Calculated properties

Within r²SCAN, Ni3Al4O9 [C2/m] is found to have a magnetic moment of 0.00 μB per atom. Li3In17N18 [Cm] was studied in r²SCAN, where its magnetic moment equals 0.00 μB per atom. CdSiAs2 [Pca21] was studied in r²SCAN, where its magnetic moment equals 0.00 μB per atom. antiperovskite Ca3SnO [Pm-3m, #221] was studied in r²SCAN, where its magnetic moment equals 0.00 μB per atom. Within r2SCAN+rVV10, LiBaSb [P63/mmc] is found to have a magnetic moment of 0.00 μB per atom. MnAl7Nb8O31F [Cm] was studied in r²SCAN (remark: the magnetic order is undecided), where its magnetic moment equals 0.10 μB per atom. Within r²SCAN, Zr5Ge3Te [Cmcm, #63] is found to have a magnetic moment of 0.00 μB per atom. Within r²SCAN, RbK2GaO(O2)2 [Cmc21, #36] is found to have a magnetic moment of 0.00 μB per atom. Mg7Hg7ZnTcSe8S8 [Pm, #6] was studied in r2SCAN+rVV10, where its magnetic moment equals 0.16 μB per atom. Sc2O3 [C2/m, #12] was studied in r2SCAN+rVV10, where its magnetic moment equals 0.00 μB per atom. CaPm31N31S [P-1, #2] was studied in r²SCAN (remark: 4f moments left out), where its magnetic moment equals 0.00 μB per atom. Co7Ni2 [P-31m, #162] was studied in r²SCAN, where its magnetic moment equals 1.58 μB per atom.